| crystal | space group | case | functional | remark | result |
|---|---|---|---|---|---|
| Al3Sc | Pm-3m | free-standing 1.18 nm thick (111) film, 5 atomic layers | PBEsol on rescaled r2SCAN geometries | this method missed its lab check on elements' work functions | work function 4.30 eV |
| the gas-phase insertion RhCl(CO)2 + SiH2 → Rh(SiH2Cl)(CO)2 | - | - | collision theory for hard spheres 5 Å across | not checked against measurements; no saddle was found, and the real rate may be far lower; may be far slower at low pressure | log10 of an upper bound on the rate constant in cm³ molecule⁻¹ s⁻¹ (100 °C, high-pressure limit) -9.4; log10 of an upper bound on the rate constant in cm³ molecule⁻¹ s⁻¹ (200 °C, high-pressure limit) -9.3; log10 of an upper bound on the rate constant in cm³ molecule⁻¹ s⁻¹ (300 °C, high-pressure limit) -9.3; log10 of an upper bound on the rate constant in cm³ molecule⁻¹ s⁻¹ (400 °C, high-pressure limit) -9.2 |
| gaseous RuO2Br2 | - | name: dibromodioxoruthenium | binary-encounter-Bethe (BEB) theory on Hartree-Fock orbitals with an ωB97M-V threshold | not checked against measurements; its ionization threshold is unsure; Hartree-Fock's electronic state may differ from DFT's | electron-impact ionization rate coefficient (Maxwellian electrons, kT = 2 eV) 2.5e-16 m³/s; electron-impact ionization rate coefficient (Maxwellian electrons, kT = 3 eV) 2.3e-15 m³/s; electron-impact ionization rate coefficient (Maxwellian electrons, kT = 5 eV) 1.6e-14 m³/s; electron-impact ionization rate coefficient (Maxwellian electrons, kT = 10 eV) 8.8e-14 m³/s |
| InCl2(H2O)–SbH2 + H2O (aqueous In–Sb cleavage, InSb cluster model) | - | 3 further explicit waters, in pure water, hydrolysis | r2SCAN-D4/SMD//B3LYP-D4 | this method missed its lab check; includes the metal's uptake of water; the metal may hold too few waters | Gibbs energy of the reactant complex relative to the separated reactants (25 °C) -2.2 kJ/mol; Gibbs energy of the first transition state relative to the separated reactants (H transfer, 25 °C) 109.6 kJ/mol; Gibbs energy of the intermediate relative to the separated reactants (with the bond whole and no new group other than water on the metal, 25 °C) 67.7 kJ/mol; Gibbs energy of the second transition state relative to the separated reactants (In-Sb breaks, 25 °C) 70.4 kJ/mol; Gibbs energy of the product complex relative to the separated reactants (25 °C) 65.9 kJ/mol |
| c-silicon | - | Hf at an interstitial site, charge 0, spin 1, about C3v symmetry, nucleus: Si with 4 Si at 2.32 to 2.49 Å and 1 Hf at 2.47 Å, 2.47 Å from the atom with the most spin | HSE06 hybrid DFT | the ground state is unsure; sensitive to the k-mesh | net spin on the atom (in its Voronoi cell) 0.039 electrons; net s spin on the atom (in its PAW sphere) -0.002 electrons; net p spin on the atom (in its PAW sphere) -0.004 electrons; net d spin on the atom (in its PAW sphere) 0.007 electrons |
| surface dissociation step CH3N(CH2)CH2CH2N(CH3)CH3* + * → CH3N(CH2)CH2CHN(CH3)CH3* + H* on Co/Si-terminated CoSi(100) | - | - | rev-vdW-DF2 | not checked against measurements | reaction energy (each species adsorbed separately) 0.13 eV |
| 180° polarization domain wall on (31-40) in wurtzite-structure MgTe | - | an IDB* with a kink every 3½ cells, whose step moves those kinks, at -3% biaxial strain across the polar axis | r2SCAN+rVV10 | not checked against measurements | wall energy 105.1 mJ/m²; barrier for the whole wall to move one step 51.9 mJ/m²; field that removes the barrier for the whole wall to move at 0 K 19 MV/cm; change in polarization across the wall 96.2 μC/cm² |
| ε-NiIn | P6/mmm, No. 191 | - | LAK | not checked against measurements | ballistic conductance per area (across the (0001) plane) 0.904 ×10¹⁵ S/m²; ballistic conductance per area (across the (10-10) plane) 0.300 ×10¹⁵ S/m²; ballistic conductance per area (across the (11-20) plane) 0.300 ×10¹⁵ S/m²; ballistic conductance per area (across the (10-11) plane) 0.696 ×10¹⁵ S/m²; ballistic conductance per area (mean over all planes) 0.547 ×10¹⁵ S/m² |
| amorphous SiO2 with 4.1 OH/nm² | - | reaction [C2H2N3]* + HfCp(NMe2)3 → NMe2* + [C2H2N3]Hf(C5H5)(NMe2)2 (HfCp(NMe2)3 = (cyclopentadienyl)tris(dimethylamido)hafnium) at a full inhibitor layer of 1,2,4-triazole (bound by triazole + OH* → C2H2N3* + H2O; 3.4 per nm²), less one molecule per cell,, 1.45 nm² cell | ωB97M-V//r2SCAN+rVV10 | not checked against measurements; one patch of a glass that a learned potential made; the slab has a lower form | reaction energy (from the separated reactants to the separated products) -0.74 eV |
| gas-phase dissociation HfCl4(NCMe) → HfCl3(NCMe) + Cl | - | NCMe: acetonitrile | ωB97M-V//ωB97X-D3(BJ) | not checked against measurements | bond dissociation energy at 0 K 4.76 eV |
| elementary step C2H2* → 2CH* on Ti5Si3(0001) (Si/Ti-terminated) | - | - | optB88-vdW//rev-vdW-DF2 | the same calculation in rev-vdW-DF2 missed its lab check; the saddle has no imaginary mode on a rigid slab; the program warned about an electronic state; the barrier may be too low, as DFT didn't follow the whole path | energy of the transition state relative to the gas-phase reactant -2.43 eV |
| O-vacancy defect in low-density a-InGaZnO4 (5.24 g cm⁻³) | - | mean over O sites bonded to 1 In + 2 Zn | r2SCAN meta-GGA | a learned potential made the glass; not checked against measurements | energy relative to the average O site (charge +2) -0.35 eV |
| amorphous Si3N4 with surface densities of 4.3 NH2 and 4.3 NH per nm² | - | reaction N-H* + SiH2I2 → N-SiH2I* + HI, 1.16 nm² cell, gas at 10 Pa | transition-state theory on HSE06-D3(BJ)//r2SCAN+rVV10 | r2SCAN+rVV10 missed its lab check on sticking probabilities; its edge-sharing tetrahedra may be unusually reactive; one patch of a glass that a learned potential made; the adsorbed molecule has a nearly broken bond; the slab has a lower form | Arrhenius activation energy of the reaction from the adsorbed state (250 °C) 0.44 eV; log10 of the rate constant of the reaction from the adsorbed state in s⁻¹ (250 °C) 7.5 |
| HZO (HfZrO4) | Pc, No. 7 | W-N pair (W_Hf–N_O), polar orthorhombic phase, Hf and Zr in alternate (001) planes, charge +1, on the O site with 2 Hf at 2.04 to 2.13 Å and 1 Zr at 2.17 Å, atom: W with 1 N at 1.76 Å and 6 O at 1.99 to 2.36 Å, part of the defect | r2SCAN ΔSCF | such values missed their lab check, which had only other elements | core-level W 4f binding-energy shift (relative to W on Hf's site at charge +2) -1.28 eV; initial-state part of the W 4f shift (relative to W on Hf's site at charge +2) -1.35 eV; final-state (screening) part of the W 4f shift (relative to W on Hf's site at charge +2) 0.07 eV |
| MoI3 on Si-terminated hexagonal MoSi2(10-11) | - | - | rev-vdW-DF2 | the surface itself rearranges; some starts fell apart, so it may be short-lived | zero-point energy change on adsorption 0.03 eV; net Bader charge on the adsorbate -0.72 e; work function change on adsorption (one adsorbate per 1.07 nm²) -0.16 eV; highest harmonic wavenumber of the adsorbate 245 cm-1 |
| rutile tin dioxide | P42/mnm, No. 136 | Sn-site Ga, in its lowest form at each charge | DD-r2SCAN | not checked against measurements | transition level above valence band (+1/0) 1.00 eV; pressure coefficient of the transition level's height above the valence band (+1/0) -9 meV/GPa; pressure coefficient of the transition level's depth below the conduction band (+1/0) 62 meV/GPa |